[HSE06-D3(BJ)//r2SCAN+rVV10 with a CCSD(T) cluster correction] stepped Si(001)-2x1:H surface, SB steps, no rebonding at the edge, reaction SiH3(g) + H* → SiH4(g) (abstraction by a radical) at a surface Si atom at a step's edge, 4.73 nm² cell (remark: not checked against measurements; the surface has already gained unpaired spins): ΔE_ads before reaction (negative if bound) = -0.29 eV
[RPBE//r2SCAN+rVV10] a-SiO2 with 4.1 Si-CH3 groups/nm², etch step (*O)2Si(CH3)2 + HF(g) → (*O)2SiF(CH3) + CH4(g) (HF replacing CH3), at the Si that starts bonded to O at 1.64, O at 1.65, C at 1.84 and C at 1.85 Å, whose 1.84 Å bond breaks, 1.45 nm² cell (remark: not checked against measurements; one patch of a glass that a learned potential made; one site of one small amorphous model): energy of adsorption before reaction (negative = favourable) = -0.18 eV